DFT results

Task: estimate the DFT (PBE) result for Cd4Zn2Se3Te3 (space group Cm).
Answer: G_VRH 16.13 GPa and aggregate Young's modulus Y (VRH) 42.90 GPa

Q: What does PET-OMAD-S (machine-learned potential) give for CdAlGaTe4 (space group I-4)?
A: The G_VRH is 16.93 GPa, the aggregate Young's modulus Y (VRH) is 42.44 GPa, the elastic tensor component C11 is 41.38 GPa, the elastic tensor component C12 is 17.38 GPa, the elastic tensor component C13 is 24.05 GPa and the elastic tensor component C33 is 47.05 GPa.

Q: What does DFT (PBEsol) give for chalcopyrite AgAlTe2?
A: The G_VRH is 17.58 GPa, the aggregate Young's modulus Y (VRH) is 47.21 GPa, the elastic tensor component C11 is 66.19 GPa, the elastic tensor component C12 is 42.24 GPa, the elastic tensor component C13 is 42.94 GPa and the elastic tensor component C33 is 62.65 GPa.

Q: What does DFT (PBE) give for SnSi2Ge3 (space group Imm2)?
A: The G_VRH is 45.61 GPa, the aggregate Young's modulus Y (VRH) is 109.7 GPa, the ν_VRH is 0.202, the calculated Vickers hardness (empirical relation) is 6.887 GPa and the aggregate compressional wave velocity VP is 5.250 km s⁻¹.

Task: estimate the PET-MAD-S 1.6 (machine-learned potential) result for ZrTaW2Si8 (space group C222).
Answer: G_VRH 126.7 GPa, aggregate Young's modulus Y (VRH) 303.2 GPa, maximum zone-centre vibrational frequency of the computational cell 431.2 1/cm and E_mix (ref. ZrWSi4 and TaWSi4, both F222) 1.560 meV/atom

Task: estimate the PBE+D3(BJ) result for WMo3S8 (space group P-6m2).
Answer: G_VRH 46.66 GPa, aggregate Young's modulus Y (VRH) 112.4 GPa, elastic tensor component C11 237.6 GPa and elastic tensor component C12 54.73 GPa

Task: estimate the PBE+D3(BJ) result for In2AlGaSb4 (space group I-4).
Answer: G_VRH 25.30 GPa, aggregate Young's modulus Y (VRH) 64.37 GPa, maximum zone-centre vibrational frequency of the computational cell 313.2 1/cm, E_mix (ref. InGaSb2 and InAlSb2, both I-42d) 1.048 meV/atom, ν_VRH 0.272 and calculated Vickers hardness (empirical relation) 3.821 GPa

Q: What does PET-OMat-S (machine-learned potential) give for Ti4NiPt3Si4 (space group P-43m)?
A: The G_VRH is 75.62 GPa, the aggregate Young's modulus Y (VRH) is 195.9 GPa, the maximum zone-centre vibrational frequency of the computational cell is 378.3 1/cm, the E_mix (ref. TiNiSi and TiPtSi, both F-43m) is 6.306 meV/atom, the ν_VRH is 0.295 and the aggregate compressional wave velocity VP is 5.713 km s⁻¹.

Task: estimate the SevenNet-l3i5+D3(BJ) (machine-learned potential) result for LaYI6 (space group R3).
Answer: G_VRH 5.35 GPa, aggregate Young's modulus Y (VRH) 13.86 GPa, maximum zone-centre vibrational frequency of the computational cell 156.5 1/cm, E_mix (ref. YI3 and LaI3, both R-3) -0.554 meV/atom and ν_VRH 0.296

Q: What does SevenNet-0 (machine-learned potential) give for Sc3InGaN5 (space group R3m)?
A: The G_VRH is 68.10 GPa, the aggregate Young's modulus Y (VRH) is 182.3 GPa, the maximum zone-centre vibrational frequency of the computational cell is 617.5 1/cm, the ν_VRH is 0.338, the aggregate compressional wave velocity VP is 6.997 km s⁻¹ and the transverse sound velocity vt of the polycrystalline aggregate is 3.460 km s⁻¹.

Task: estimate the MACE-MPA-0 (machine-learned potential) result for Sc2Al3InN6 (space group P1).
Answer: G_VRH 63.89 GPa, aggregate Young's modulus Y (VRH) 167.3 GPa, maximum zone-centre vibrational frequency of the computational cell 656.5 1/cm, E_mix (ref. ScIn2N3 and ScAl2N3, both Cc) 27.67 meV/atom, ν_VRH 0.309 and aggregate compressional wave velocity VP 7.543 km s⁻¹

Task: estimate the PET-OMAD-S (machine-learned potential) result for Pb2SeS (space group P4/mmm).
Answer: G_VRH 23.62 GPa, aggregate Young's modulus Y (VRH) 61.23 GPa, E_mix (ref. PbSe and PbS, both Fm-3m) 11.08 meV/atom, ν_VRH 0.296, aggregate compressional wave velocity VP 3.183 km s⁻¹ and transverse sound velocity vt of the polycrystalline aggregate 1.713 km s⁻¹

Q: What does SevenNet-0 (machine-learned potential) give for Mg2SiGeAs4 (space group I-4)?
A: The G_VRH is 16.88 GPa, the aggregate Young's modulus Y (VRH) is 45.78 GPa, the maximum zone-centre vibrational frequency of the computational cell is 337.3 1/cm, the E_mix (ref. MgGeAs2 and MgSiAs2, both I-42d) is 1.029 meV/atom, the ν_VRH is 0.356 and the aggregate compressional wave velocity VP is 4.480 km s⁻¹.

Task: estimate the PET-OMAD-S (machine-learned potential) result for Pd4SeS7 (space group R3).
Answer: G_VRH 16.36 GPa, aggregate Young's modulus Y (VRH) 46.59 GPa, maximum zone-centre vibrational frequency of the computational cell 423.0 1/cm, ν_VRH 0.424, aggregate compressional wave velocity VP 4.583 km s⁻¹ and transverse sound velocity vt of the polycrystalline aggregate 1.666 km s⁻¹

Task: estimate the DFT (PBEsol) result for RbKCu2O4 (space group Amm2).
Answer: G_VRH 15.99 GPa, aggregate Young's modulus Y (VRH) 41.87 GPa, ν_VRH 0.309, aggregate compressional wave velocity VP 4.018 km s⁻¹, transverse sound velocity vt of the polycrystalline aggregate 2.112 km s⁻¹ and ΘD (elastic) 266.9 K

Q: What does MACE-MPA-0 (machine-learned potential) give for Mn2Fe2Co (space group Cm)?
A: The G_VRH is 83.36 GPa, the aggregate Young's modulus Y (VRH) is 203.0 GPa, the ν_VRH is 0.218, the aggregate compressional wave velocity VP is 5.190 km s⁻¹, the transverse sound velocity vt of the polycrystalline aggregate is 3.118 km s⁻¹ and the ΘD (elastic) is 463.6 K.